Computed values

Crystal & Symmetry & System & Theory & Remark & Result \\
\hline
HfO2 & Pca21 & La on Hf's site next to Ta on Hf's site, in its lowest form at each charge & r2SCAN meta-GGA & the supercell may bias an open shell's anisotropy; not checked against measurements & dΔE_f/dε for (001) in-plane biaxial strain (positive in tension), q = -1, εF = 0 at the VBM -246 meV/%; strain sensitivity of the charged-state formation energy at the VBM, q = -1, uniaxial tensile stress along [100], signed per unit tensile strain -60 meV/% \\
alpha-alumina & - & complex of a Hf-for-Al substitution and a Mg-for-Al substitution (HfAl–MgAl), most stable geometry for each charge state & r2SCAN meta-GGA & the supercell may bias an open shell's anisotropy; not checked against measurements & dΔE_f/dε for (001) in-plane biaxial strain (positive in tension), q = -1, εF = 0 at the VBM -600 meV/%; strain sensitivity of the charged-state formation energy at the VBM, q = -1, uniaxial tensile stress along [100], signed per unit tensile strain -212 meV/% \\
α-quartz GeO2 & P3121 & N on O's site next to Y on Ge's site, in its lowest form at each charge & DD-r2SCAN & the supercell may bias an open shell's anisotropy; not checked against measurements & dE_f/dε for biaxial strain in the (001) plane, tension positive, q = 0 -98 meV/%; rate of change of the formation energy with uniaxial-stress tensile strain along [100], q = 0, lowest value over orientations -72 meV/%; strain derivative of the defect formation energy for uniaxial stress along [100] (tensile strain positive), charge state 0, maximum over defect orientations 35 meV/% \\